First-principles data

We ran optB86b-vdW on IrCo7 intermetallic in Fm-3m and found that its DOS near EF (about ±0.2 eV) is 1.364 states/eV per atom, its spin polarization around the Fermi energy is -45.07 % and its maximum site-projected spin moment is 1.844 Bohr magnetons.

We ran optB88-vdW on MoCu2 intermetallic in I4/mmm and found that its DOS near EF (about ±0.2 eV) is 0.642 states/eV per atom and its average Fermi velocity is 5.247 10⁵ m/s.

When the tantalum selenide Ta2Se3 in P2_1/m is calculated with DFT-LDA, the DOS near EF (about ±0.2 eV) is 0.373 states/eV per atom.

When the tin sulfide Sn2S3 in R-3m is calculated with SCAN+rVV10, the DOS near EF (about ±0.2 eV) is 0.233 states/eV per atom.

We ran DFT (PBEsol) on the ruthenium antimonide Ru3Sb2 in P-3m1 and found that its DOS near EF (about ±0.2 eV) is 0.805 states/eV per atom, its shear modulus (VRH average) is 58.35 GPa, its VRH Young's modulus is 158.3 GPa, its elastic modulus C11 is 287.3 GPa, its elastic modulus C12 is 152.5 GPa and its elastic modulus C13 is 138.1 GPa.

When SrHg3Ga in I4mm is calculated with r2SCAN meta-GGA, the DOS near EF (about ±0.2 eV) is 0.411 states/eV per atom.

We ran r2SCAN meta-GGA on NbWMo2 intermetallic in P4/mmm and found that its DOS near EF (about ±0.2 eV) is 0.458 states/eV per atom, its average Fermi velocity is 7.518 10⁵ m/s, its shear modulus (VRH average) is 115.6 GPa, its VRH Young's modulus is 302.1 GPa, its elastic modulus C11 is 407.7 GPa and its elastic modulus C12 is 218.7 GPa.

When La3As2P in P-3m1 is calculated with DFT (PBEsol), the DOS near EF (about ±0.2 eV) is 0.116 states/eV per atom, the shear modulus (VRH average) is 43.17 GPa, the VRH Young's modulus is 108.2 GPa, the elastic modulus C11 is 127.3 GPa, the elastic modulus C12 is 38.60 GPa and the elastic modulus C13 is 53.33 GPa.

When the tin selenide SnSe2 in I4/mmm is calculated with DFT-LDA (remark: doubtful), the DOS near EF (about ±0.2 eV) is 0.645 states/eV per atom.

When Sc2ZrN2 in R-3m is calculated with r2SCAN+D3(BJ), the DOS near EF (about ±0.2 eV) is 0.481 states/eV per atom.

When Ga3NPAs in P3m1 (at 5 GPa) is calculated with HLE17, the DOS near EF (about ±0.2 eV) is 0.074 states/eV per atom.

We ran r2SCAN+rVV10 on rock-salt HgS in Fm-3m and found that its DOS near EF (about ±0.2 eV) is 0.422 states/eV per atom and its average Fermi velocity is 5.392 10⁵ m/s.

We ran TM on the titanium nitride Ti2N in P-3m1 and found that its DOS near EF (about ±0.2 eV) is 1.022 states/eV per atom and its average Fermi velocity is 2.206 10⁵ m/s.

We ran optB88-vdW+U+SOC on VMnF6 in R-3 (remark: not the ground state) and found that its DOS near EF (about ±0.2 eV) is 0.662 states/eV per atom, its maximum site-projected spin moment is 4.651 Bohr magnetons and its maximum absolute m_orb over all atomic sites is 0.005 Bohr magnetons.

When the strontium platinum germanide Sr2PtGe in Amm2 is calculated with DFT (PBEsol), the DOS near EF (about ±0.2 eV) is 0.617 states/eV per atom, the average Fermi velocity is 3.595 10⁵ m/s, the shear modulus (VRH average) is 17.36 GPa, the VRH Young's modulus is 46.14 GPa, the directionally averaged bare plasma frequency is 3.239 eV and the ρ × λ (directional average) is 22.38 10⁻¹⁶ Ω m².

When ZrTiCo2Cu2In2 in P-4m2 (+1.6% (110) biaxial strain) is calculated with DFT-LDA, the DOS near EF (about ±0.2 eV) is 0.915 states/eV per atom, the ΔE vs. the undeformed cell is 3.950 meV atom⁻¹ and the average in-plane stress (tensile positive) is 2.880 GPa.

We ran WC on Y2PtZn intermetallic in P4/mmm and found that its DOS near EF (about ±0.2 eV) is 0.564 states/eV per atom and its average Fermi velocity is 5.041 10⁵ m/s.

When delta′-NbN (+1.5% axial strain in the [1-100] direction) is calculated with DFT-LDA, the DOS near EF (about ±0.2 eV) is 0.216 states/eV per atom, the average Fermi velocity is 4.693 10⁵ m/s, the ΔE vs. the undeformed cell is 3.668 meV atom⁻¹ and the axial stress under uniaxial loading (tensile positive) is 7.536 GPa.

When VAg2 in Cmcm is calculated with r2SCAN meta-GGA (remark: not the ground state), the DOS near EF (about ±0.2 eV) is 0.773 states/eV per atom, the spin polarization around the Fermi energy is 28.24 % and the maximum site-projected spin moment is 2.420 Bohr magnetons.

We ran HSE06 hybrid DFT on Hf3ZnAl2 intermetallic in P4/mmm and found that its DOS near EF (about ±0.2 eV) is 0.671 states/eV per atom.

When Rh2In2Sn intermetallic in P-3m1 is calculated with MS-PBEl, the DOS near EF (about ±0.2 eV) is 0.430 states/eV per atom.

We ran DFT-LDA on In4NAs2Sb in R3m and found that its DOS near EF (about ±0.2 eV) is 0.111 states/eV per atom.

We ran r2SCAN+SOC on the strontium platinum gold nitride Sr2PtAuN in P4/mmm and found that its DOS near EF (about ±0.2 eV) is 0.365 states/eV per atom.

We ran DFT (PBEsol) on La3Zn2Ga intermetallic in P4/mmm (+0.75% (100) biaxial strain) and found that its DOS near EF (about ±0.2 eV) is 1.038 states/eV per atom, its ΔE vs. the undeformed cell is 0.499 meV atom⁻¹ and its average in-plane stress (tensile positive) is 0.448 GPa.